Computed values

| compound | space group | system | method | result |
|---|---|---|---|---|
| BaPbZr2O6 | Pmm2 | -3% biaxial strain in the (010) plane | PBE | distance from barium to the furthest atom in its first coordination sphere 3.152 Å; ε⊥ (normal to the (010) plane) 2.043 % |
| TiBaO3 | C2221 | +1.6% biaxial strain parallel to (001) | PBEsol | distance from barium to the furthest atom in its first coordination sphere 3.039 Å; ε⊥ (normal to the (001) plane) -0.688 % |
| Ti2SrBaO6 | Amm2 | +3% biaxial strain parallel to (001) | PBE | distance from barium to the furthest atom in its first coordination sphere 2.977 Å; ε⊥ (normal to the (001) plane) -1.353 % |
| NbLaBa2O6 | C2/m | +1% biaxial strain parallel to (100) | PBE | distance from barium to the furthest atom in its first coordination sphere 2.873 Å; ε⊥ (normal to the (100) plane) -0.674 % |